Simulation summary

At the r2SCAN on HSE06 geometries level, an oxygen–magnesium divacancy in MgO (charge +1, spin 1/2, about C4v symmetry, nucleus: Mg with 6 O at 2.06 to 2.15 Å, 2.15 Å from the atom with the most spin, mean of 4 alike) (remark: the isotropic part lacks core polarization) shows an isotropic ²⁵Mg hyperfine coupling a of 2.01 MHz and an axial ²⁵Mg hyperfine coupling b (A∥ = a + 2b) of -0.15 MHz.